Sn at the Si position (SnSi) (4-fold site) in Pt2ScSi2 [No. 129] (1 in 16) was studied in r²SCAN+rVV10, where its density of states within about 0.4 eV of the Fermi level equals 0.423 states/eV per atom.
Within PBEsol, a neutral B self-interstitial (B_i) in Al3B2P5 [No. 160] (30-atom cell) (remark: doubtful) is found to have a net spin moment of the cell of 0.236 μB and a largest spin moment on one atom of 0.011 μB.
Within r²SCAN+rVV10, Cu2RuTa [No. 139] is found to have a density of states within about 0.4 eV of the Fermi level of 0.358 states/eV per atom.
Within MACE-MPA-0+D3(BJ) (machine-learned potential), a neutral O interstitial in InGa3Al3Sb7 [P1] (28-atom cell, from the pure elements) is found to have a formation energy of -2.12 eV.
Within PBEsol, a neutral Cu-on-Ti antisite (CuTi) (next to 4 Al and 8 Ti) in AlCuTi4 [No. 123] (24-atom cell, from the pure elements) is found to have a formation energy of 0.59 eV.
TaYN2 [No. 166] was studied in rev-vdW-DF2, where its density of states within about 0.4 eV of the Fermi level equals 0.332 states/eV per atom.
ordered CdSe0.125Te0.875 [No. 25] was studied in TASK, where its median energy of the optical transitions equals 5.602 eV.
a PdLa3(100) slab [No. 62] (10.8 Å film) was studied in TASK, where its work function equals 2.45 eV.
SrAuSn [P-6m2] was studied in HSE06, where its density of states within about 0.4 eV of the Fermi level equals 0.260 states/eV per atom.
a TlLiKSb(11-20) slab [No. 160] (9.4 Å film) was studied in HSE06, where its surface energy equals 0.33 J/m2.
A neutral O vacancy (VO) in MnAgO2 [No. 12] (36-atom cell, from the pure elements) was studied in PBEsol (remark: not the ground state), where its formation energy equals 2.94 eV.
Within PBEsol, VTiO4 [No. 29] is found to have a shear modulus (Hill average) of 86.24 GPa, a Young's modulus (Hill average) of 227.4 GPa, a largest spin moment on one atom of 0.791 μB and a Poisson's ratio (Hill average) of 0.319.
P at the Se position (PSe) (site 6 of 6) in PtZrHfSe6 [No. 156] (1 in 24) was studied in PET-MAD-S 1.6 (machine-learned potential) (remark: doubtful: it includes the strain energy of another functional's geometry), where its substitution energy equals 0.80 eV.
Within HSE06, an InPt2SrSb(010) slab [No. 11] (9.0 Å film) (remark: doubtful: it includes the strain energy of another functional's geometry) is found to have a surface energy of 0.78 J/m2.
Within optB86b-vdW, an Al2BP2As(100) slab [No. 119] (5.5 Å film) (remark: doubtful) is found to have a work function of 5.28 eV.
Hf4Zr2AlAs2 [Amm2] was studied in MS-B86bl, where its density of states within about 0.4 eV of the Fermi level equals 0.416 states/eV per atom and its energy of mixing from Zr6AlAs2 and Hf6AlAs2 in the P-62m structure equals 32.46 meV/atom.
Within DD-r²SCANH, Cd3Mg3S2Se4 [No. 156] is found to have a calculated widest gap near the Fermi level of 2.717 eV and a calculated gap between filled and empty levels of 2.717 eV.
Fe at the Pd position (FePd) in PdTa2S6 [No. 12] (1 in 5) was studied in r²SCAN+rVV10, where its lattice constant a equals 11.94 Å, its lattice constant b equals 3.275 Å, its lattice constant c equals 9.981 Å, its mean distance from the doped site to its 4 nearest neighbours equals 2.265 Å and its change in volume per atom equals -0.252 %.
Within PBEsol, Mo3CrNb2 [No. 166] is found to have a volume of 15.9 Å³/atom.
Within r2SCAN, an α-Gd2S3(001) slab (15.1 Å film) is found to have an electron affinity of 3.45 eV.
A slab model of the (100) surface of Cu8Au2Ge (about 13 Å thick (on the ordered crystal's own axes)) was studied in PBEsol, where its lattice constant a equals 4.507 Å, its lattice constant b equals 5.196 Å, its mean distance to the nearest neighbour equals 2.516 Å and its height between the outermost atoms equals 10.55 Å.
As at the N position (AsN) in CdCN2 [No. 166] (1 in 16) was studied in GW (G0W0@r²SCAN), where its calculated widest gap near the Fermi level equals 3.046 eV and its calculated gap between filled and empty levels equals 3.046 eV.
a ScYSb(100) slab [No. 129] (10.7 Å film) was studied in r2SCAN, where its surface energy equals 1.23 J/m2.
Within PBEsol, the (11-20) surface of BaCaZn2Ge2 [P-3m1] (8.7 Å film) is found to have an electron affinity of 2.84 eV.